Calculated properties

1. Heusler TiCu₂Al: DFT-r2SCAN density of states within about 0.4 eV of the Fermi energy 0.426 states/eV per atom